Simulation summary

GaTi3Zr3Sb2 (P-62m), Bi-on-Sb substitution, site fraction 1/6
functional: optB88-vdW
density of states within about 0.4 eV of the Fermi level: 0.624 states/eV per atom

A15 PtMo3, Ga-on-Mo substitution, site fraction 1/24
functional: r²SCAN
density of states within about 0.4 eV of the Fermi level: 0.926 states/eV per atom

NiAl2O4 (I41/amd), Pd substituting for Al, 1 in 8
functional: vdW-DF-C09
density of states within about 0.4 eV of the Fermi level: 0.429 states/eV per atom
spin polarisation near the Fermi level: -94.27 %
net spin moment of the cell: 7 μB
largest spin moment on one atom: 1.546 μB

Sn2Ca4N (I41/amd), P-on-N substitution, site fraction 1/4
functional: DFT-LDA
density of states within about 0.4 eV of the Fermi level: 0.477 states/eV per atom

InAg2Y5 (I4/mcm), neutral vacancy on the Y sublattice (14-fold site), cell size N_atoms = 32
functional: GGA-PBEsol
density of states within about 0.4 eV of the Fermi level: 1.240 states/eV per atom

Nb3S4 (P63/m), Br-on-S substitution (6-fold site), site fraction 1/16
functional: DFT-LDA
density of states within about 0.4 eV of the Fermi level: 0.429 states/eV per atom

Ag8Pt (I4/mmm), Pd-on-Ag substitution (next to 10 Ag and 2 Pt), site fraction 1/24
functional: HSE12s
density of states within about 0.4 eV of the Fermi level: 0.207 states/eV per atom

Sn2Ru (I4/mcm), Os-on-Ru substitution, with 12.5% osmium
functional: DFT-LDA
density of states within about 0.4 eV of the Fermi level: 0.679 states/eV per atom

L12 Pd3V, Mo-on-vanadium substitution, site fraction 1/8
functional: mBEEF
density of states within about 0.4 eV of the Fermi level: 0.827 states/eV per atom
spin polarisation near the Fermi level: 58.98 %
net spin moment of the cell: 11.53 μB
largest spin moment on one atom: 1.906 μB

Zn3CuAgLa (P-6m2), neutral He interstitial, cell size N_atoms = 36
functional: BEEF-vdW
density of states within about 0.4 eV of the Fermi level: 0.462 states/eV per atom

GaNiMgSr (R3m), Zr-on-Sr substitution, site fraction 1/8
functional: r²SCAN
density of states within about 0.4 eV of the Fermi level: 0.628 states/eV per atom

HfTiS2Se2 (Pm)
functional: SCAN
density of states within about 0.4 eV of the Fermi level: 0.114 states/eV per atom

CuPtBa (P-6m2), Sr-on-Ba substitution, site fraction 1/8
functional: r²SCAN
density of states within about 0.4 eV of the Fermi level: 0.396 states/eV per atom

Sn2Pd5 (C2/c)
functional: r²SCAN
density of states within about 0.4 eV of the Fermi level: 0.356 states/eV per atom

La2Rh4AuAs3 (P-4m2), neutral La-on-Rh antisite (site 2 of 3), 30-atom cell
functional: r²SCAN
remark: doubtful: the average over energy may be far from the value at the Fermi level itself, and can even change the other way
density of states within about 0.4 eV of the Fermi level: 0.484 states/eV per atom

In5As2Sb3 (C2/m)
functional: GGA-PBEsol
density of states within about 0.4 eV of the Fermi level: 0.531 states/eV per atom

Ca3Mg3Ni4O12 (Cmmm)
functional: r²SCAN
density of states within about 0.4 eV of the Fermi level: 0.215 states/eV per atom
spin polarisation near the Fermi level: 53.11 %
largest spin moment on one atom: 0.887 μB

Ca2Rh4AlSi3 (P-4m2), neutral Si vacancy (5-fold site), 40-atom cell
functional: rev-vdW-DF2
density of states within about 0.4 eV of the Fermi level: 0.426 states/eV per atom

Ga8As3Sb5 (P1), neutral Ga vacancy (site 6 of 8), 32-atom cell
functional: HSE12
density of states within about 0.4 eV of the Fermi level: 0.179 states/eV per atom

TiRh3 (Pm-3m)
functional: r2SCAN+SOC
density of states within about 0.4 eV of the Fermi level: 0.846 states/eV per atom

WZr2Hf2C5 (R3m), Nb-on-Hf substitution (site 2 of 2), site fraction 1/6
functional: r2SCAN+SOC
remark: doubtful: the cells may differ in a second way, such as a distortion that only some of them made, so their differences needn't come from the stated change
density of states within about 0.4 eV of the Fermi level: 0.173 states/eV per atom

ZnPd2Mg (I4/mmm), neutral vacancy on the Pd sublattice, cell size N_atoms = 32
functional: HSE
density of states within about 0.4 eV of the Fermi level: 0.229 states/eV per atom

Sc3Ni8In (R3m)
functional: r²SCAN
density of states within about 0.4 eV of the Fermi level: 0.792 states/eV per atom

GaMo2TiC2 (P63/mmc), neutral Ga-on-C antisite defect, cell size N_atoms = 48
functional: r2SCAN-L
density of states within about 0.4 eV of the Fermi level: 0.426 states/eV per atom

AlV8Nb3 (P3m1), Ti-on-vanadium substitution (site 2 of 4), site fraction 1/24
functional: HSE12s
density of states within about 0.4 eV of the Fermi level: 0.890 states/eV per atom

AlPd3 (P4/mbm)
functional: MS0
density of states within about 0.4 eV of the Fermi level: 0.645 states/eV per atom

Re3Ta3S11Cl (P1), middle dopant pair
functional: r2SCAN+D3(BJ)
density of states within about 0.4 eV of the Fermi level: 0.239 states/eV per atom

Ag3Pt2 (P2/m), neutral vacancy on the Ag sublattice (site 2 of 3), cell size N_atoms = 30
functional: TM
density of states within about 0.4 eV of the Fermi level: 0.515 states/eV per atom

PdV7 (I4/mmm)
functional: GGA-PBEsol
density of states within about 0.4 eV of the Fermi level: 1.030 states/eV per atom

Nb2Ta5Ti (I4/mmm), neutral Ta-on-Nb antisite defect, cell size N_atoms = 32
functional: vdW-DF2
density of states within about 0.4 eV of the Fermi level: 1.443 states/eV per atom

Co4NiCu3 (R-3m)
functional: BLYP
density of states within about 0.4 eV of the Fermi level: 1.115 states/eV per atom
spin polarisation near the Fermi level: -66.31 %
largest spin moment on one atom: 1.563 μB

AuPd8 (C2/m)
functional: MS-B86bl
density of states within about 0.4 eV of the Fermi level: 1.637 states/eV per atom